| compound | space group | case | method | remark | result |
|---|---|---|---|---|---|
| reaction Al(N(CH3)2)2(acac)* → Al(N(CH3)2)(acac)* + N(CH3)2* on Al/Cu-terminated θ-CuAl2(101) | - | acac: acetylacetonate | harmonic transition-state theory on rev-vdW-DF2 | this method missed its lab check on barriers | lg(k_fwd/s⁻¹) at 200 °C 11.3; lg(k_fwd/s⁻¹) at 300 °C 11.6; lg(k_fwd/s⁻¹) at 400 °C 11.8; lg(k_rev/s⁻¹) at 300 °C, site-normalised, unit coverages 8.9; log10 of the fraction of gas-phase collisions with the surface that lead to reaction at 300 °C 0.0 |
| LiNbO3-type LiTaO3 | - | silver-on-tantalum substitution (AgTa) | r2SCAN with HSE06 band edges | a further charge may be stable | minimum stable charge q_min -4 e |
| (2×1)-O phase on Mo(110), with half a monolayer of O in threefold hollow sites | - | one impact of a neutral 50 eV Ar atom, incident at 75° from the normal, on a line that passes 1.77 Å from O 1.1 Å above the top and 0.94 Å from O 1.1 Å above the top, slab at 0 K | RPBE on r2SCAN geometries | not checked against measurements; one trajectory, not a mean | ΔE from the pre-impact slab and free projectile to the relaxed slab and everything that left it, at rest 0.37 eV |
| the reaction HfHF* → HfH* + F* on Hf/N-terminated HfN(100) | - | - | rev-vdW-DF2 | - | Hf-F bond length in the transition state (breaking bond) 3.45 Å; transition-state imaginary-mode wavenumber with immobile slab atoms, sign dropped 111 1/cm; net atomic Bader charges summed over the adsorbate in the transition state -0.78 e; zero-point energy correction to the forward activation energy -0.01 eV |
| rutile TiO2 | P42/mnm | Tc on Ti's site, charge +2, spin 1/2, about C2 symmetry, nucleus: Ti with 6 O at 1.93 to 2.07 Å, 3.63 Å from the atom with the most spin, mean of 4 alike | PBEsol on HSE06 geometries | hardly checked against measurements for such a metal | isotropic hyperfine parameter a for ⁴⁷Ti -3.60 MHz; ⁴⁷Ti anisotropic hyperfine coupling b (A∥ = a + 2b) -0.47 MHz |
| 180°-twisted heterobilayer of CdCl2 atop SnSe2 with the stacking sequence AbC BaC | - | stacking sequence read from the bottom up, capital letters denote anions, lattice-matched by strain | r2SCAN+rVV10 | not checked against measurements | valence-band maximum (VBM) aligned to the vacuum above the slab (at a fraction 0.25 of the Γ→M line) -6.269 eV; contribution of layer 1 from the bottom to the valence band maximum 100 %; contribution of layer 2 from the bottom to the valence band maximum 0.00 %; vacuum-aligned CBM at M (top-side vacuum reference) -5.181 eV; layer 1 character of the conduction-band minimum (bottom layer = 1) 99 %; layer 2 character of the conduction-band minimum (bottom layer = 1) 1 % |
| Ga7AlAs8 | F-43m | silicon-on-gallium substitution (SiGa), ordered alloy, substitution at a 4a site surrounded by 4 arsenic atoms on average 2.46 Å away, grown to best favour this substitution, with silicon and gallium chemical potentials of -0.16 and -0.82 eV referenced to the pure elements | r2SCAN with HSE06 band edges + a hydrogenic model with r2SCAN's band mass | not checked against measurements | formation energy in the 0 charge state with the Fermi level at the valence band maximum 1.08 eV |
| wurtzite GaN | P63mc | Mn on Ga's site next to Si on Ga's site, charge 0, spin 5/2, about Cs symmetry, nucleus: Ga with 4 N at 1.90 to 2.03 Å, 3.17 Å from the atom with the most spin, mean of 2 alike | PBEsol on HSE06 geometries | - | nuclear quadrupole coupling constant (NQCC) of gallium-69 16.1 MHz; Voronoi spin population of the atom 0.011 electrons |
| [Fe(C3H2O4)3]3- in aqueous media | - | octahedral, sextet, ligand bound by 6 carboxyl O; ligand, in any protonation state: malonate | B3LYP-D4/C-PCM with no outer waters | - | zero-point vibrational energy 427.2 kJ/mol; Fe coordination number 6 |
| a-In-Ga-O (cation ratio In:Ga = 1:1) | - | O atom (bonded to 3 In and 1 Ga; 3.72 Å from the defect) at interstitial H (charge -1; as a hydroxyl; nearest metals Ga at 2.3 Å, Ga at 2.6 Å, In at 2.6 Å, In at 2.9 Å and Ga at 3.1 Å) | r2SCAN | not checked against measurements; a learned potential made the glass; metals trap two of the electrons, and in HSE06 such forms are almost never as stable as charge +1; includes a lasting rearrangement of the glass; without the cell's charged background, about 0.2 eV higher per unit of positive charge; with the core hole its sign may differ | initial-state contribution to the O 1s binding energy shift from the average over O atoms in the defect-free film 0.14 eV; initial-state contribution to the O 1s binding energy shift, referenced to the same atom with no defect present 0.17 eV |
| bare (001) surface of C54-TiSi2 | - | Ti atom (bonded to 4 Br, and to 2 Si and 2 Ti of the surface) of intact adsorbed TiBr4, surface concentration Γ = 0.64 nm⁻² | RPBE ΔSCF on r2SCAN+rVV10 geometries | its lab check passed, but had no case like this; the thin slab distorts; the surface is metastable, as it has a lower form; partly dissociated, with a bond stretched by over 18%; less sure for a transition metal in a compound | Ti 2p3/2 BE shift from the substrate signal 0.93 eV |
| Ag interstitial in a-HfSiO4 | - | in the 0 charge state, mean over the most stable site of each cell | r2SCAN+rVV10 on r2SCAN geometries | not checked against measurements; a learned potential made the glass; an electronic state is unsure | E_sol (ref. bulk Ag) 1.98 eV; solution energy (atomic Ag reference) -1.19 eV |
| bare tetragonal SrTiO3(001), TiO2-ended | - | ordered monolayer of the sulfonic acid C18H38O3S (R-SO3H → RSO3* + H*, R = octadecyl, H* on a surface anion), 4.95 molecules/nm², 3 per cell | rev-vdW-DF2 | this kind of calculation missed its lab check; such changes were mostly too negative | work function shift ΔΦ on coating (vacuum-level step, excluding band bending) -0.42 eV |
| Al(CH3)Cl(ads) → AlCl(ads) + CH3(ads) on mixed-terminated (Al/Ru) RuAl(110) | - | - | r2SCAN+rVV10//rev-vdW-DF2 | this method puts whole depositions too far uphill; the slab's lower magnetic state isn't used | reaction energy with each species adsorbed separately -0.15 eV |
| amorphous indium gallium zinc oxide with an atomic ratio of In:Ga:Zn = 3:1:2 | - | O atom (bonded to 3 In and 1 Zn; 2.38 Å from the defect) at an O vacancy (charge 0; the missing O was bonded to 2 In, 1 Ga and 1 Zn; nearest metals In at 1.7 Å, Ga at 1.8 Å, In at 2.7 Å, Zn at 2.7 Å and Ga at 3.6 Å) | LAK on r2SCAN geometries | such values missed their lab check; a learned potential made the glass; the sign means little, as η is near 1 | C_Q (e²qQ/h) of ¹⁷O 1.31 MHz |
| cubic Y2O3 | Ia-3 | Al on Y's site next to a vacancy of O, charge 0, on the Y site with 6 O at 2.25 to 2.33 Å | r2SCAN | such values missed their lab check | initial-state O 1s core-level binding energy shift relative to the pristine crystal for an atom 2.4 Å from the defect center 0.17 eV; initial-state O 1s core-level binding energy shift relative to the pristine crystal for an atom 2.6 Å from the defect center 0.17 eV; initial-state EB(defective) − EB(pristine) for O 1s, averaged over 2 atoms 2.7 Å from the defect center -0.41 eV; initial-state O 1s core-level binding energy shift relative to the pristine crystal for an atom 2.8 Å from the defect center 0.17 eV; initial-state O 1s core-level binding energy shift relative to the pristine crystal for an atom 3.4 Å from the defect center 0.06 eV; initial-state O 1s core-level binding energy shift relative to the pristine crystal for an atom 3.5 Å from the defect center 0.09 eV |
| gaseous WCl5(thf) | - | name: pentachloro(tetrahydrofuran)tungsten | B2GP-PLYP-D3(BJ)//ωB97X-D3(BJ) | not checked against measurements | vertical ionization energy 7.72 eV; adiabatic ionisation energy 7.63 eV; vertical electron affinity 2.70 eV; adiabatic electron affinity (EA_a) 2.95 eV; vertical detachment energy of the anion 3.13 eV |
| amorphous Ga2O3 (a-Ga2O3) | - | O atom (bonded to 3 Ga; 3.68 Å from the defect) at interstitial H (charge -1; as H on metal; nearest metals Ga at 1.5 Å, Ga at 2.6 Å, Ga at 3.4 Å, Ga at 3.4 Å and Ga at 3.5 Å) | r2SCAN | such values missed their lab check; a learned potential made the glass; usually not the lowest form at this charge | C_Q (e²qQ/h) of ¹⁷O 5.26 MHz; asymmetry ηQ of the quadrupole coupling tensor 0.54 |
| Mg-on-Ga substitution near the Si3N4/polar GaN interfaces | - | in the GaN, 3.2 Å away from interface 1 with Si3N4, gallium face (0001) | TASK | one site in one model; shallow levels aren't counted | thermodynamically stable charge state for all Fermi levels in the GaN gap -1 e |
| PdSi | Pnma | cleavage along the (100) plane, MnP-type, b < a < c, cleaved between atomic layers 0.83 Å apart, both faces Si-terminated | r2SCAN | - | traction at a rigid opening displacement of 0.15 Å 13.4 GPa; traction at a rigid opening displacement of 0.3 Å 21.1 GPa; traction at a rigid opening displacement of 0.45 Å 24.6 GPa; traction at a rigid opening displacement of 0.6 Å 25.4 GPa; traction at a rigid opening displacement of 0.8 Å 24.0 GPa; traction at a rigid opening displacement of 1.05 Å 20.0 GPa |
| amorphous In2O3 (a-In2O3) | - | O atom (of a hydroxyl; neighbours In at 2.11 Å (which has 6 O), In at 2.20 Å (6 O), In at 2.33 Å (6 O); H at 0.974 Å; 0.97 Å from the defect) at interstitial H (charge +1; as a hydroxyl; nearest metals In at 2.5 Å, In at 2.6 Å, In at 2.6 Å, In at 3.0 Å and In at 3.4 Å), broadening = 1 eV, energy calibrated to expt. ZnO peak | r2SCAN with half a core hole | such values missed their lab check; a learned potential made the glass | photon energy at which the O K-edge absorption cross section first reaches 0.25 Mb 534.17 eV; center of mass of the O K-edge XAS spectrum between 528 and 548 eV 539.94 eV; energy of the 1st of 2 peaks in the oxygen K-edge X-ray absorption spectrum 537.1 eV; energy of the 2nd of 2 maxima in the oxygen K-edge X-ray absorption spectrum 541.8 eV |
| bare Al(111) | - | surface Al atom (bonded to 6 Al, and to C of the adsorbate; 0.5 Å above the adsorbate-free surface's top heavy atom) beside the adsorbed product of the step Pt(MeCp)Me3 → Pt(MeCp)Me2* + Me*, coverage 0.91 per nm² | r2SCAN+rVV10 | the product may have lower forms | shortest Al–Al bond length 2.87 Å; longest Al–Al bond 2.90 Å; surface–adsorbate Al–C bond length 2.01 Å |
| Si(111):Cl with one Cl per top Si | - | etch step (*Si)3SiCl + Br(g) → (*Si)2SiBrCl + *Si• (Br• breaking the Si-Si back bond), A = 1.15 nm² per surface cell | RPBE//r2SCAN+rVV10 | not checked against measurements; without the halogen atom's spin-orbit coupling | E_ads of the reactant prior to reaction (more negative = stronger binding) -0.04 eV; product energy with respect to the separated reactants 1.27 eV |
| extra O atom at an interstitial site near the amorphous HfO2/amorphous In2O3 interface | - | a-In2O3 side, 1.4 Å from interface 1, nearest neighbors 2 In and 1 O (q = +2), 4 In (q = -2) | HSE06 | one site in one model; its depth differs with its charge; this method missed its lab check | isotropic HFCC (17O) of the atom with the largest spin population, charge state +1 -50.2 MHz |